Calculated properties

* MgCu5 [C2/m], (1 1 0) face, 10.0 Å film: HSE06 hybrid DFT density of states within about 0.2 eV of the Fermi energy 0.262 states/eV per atom
* TaNbMoP3 [Amm2], (0 1 0) face, 9.8 Å film: rev-vdW-DF2 (remark: doubtful: the cells may differ in a second way, such as a distortion that only some of them made, so their differences needn't come from the stated change) density of states within about 0.2 eV of the Fermi energy 0.581 states/eV per atom
* YZrP2 [R-3m]: rMS-RPBEl density of states within about 0.2 eV of the Fermi energy 0.374 states/eV per atom, mean magnitude of the group velocity on the Fermi surface 6.496 10⁵ m/s
* VHf3NbC5 [Imm2], (0 1 0) face, 9.0 Å film: r2SCAN+SOC density of states within about 0.2 eV of the Fermi energy 0.206 states/eV per atom